{"compound": "bare Ru(0001)", "system": "H2O adsorbed on a full inhibitor layer of hexanethiol (bound by HexSH → C6H13S* + ½ H2; 5.7 per nm²), 1.57 nm² cell", "method": "r2SCAN+rVV10", "shortest distance from the molecule's H to the surface's S [Å]": 2.63, "net Bader charge of the adsorbed molecule [e]": -0.06}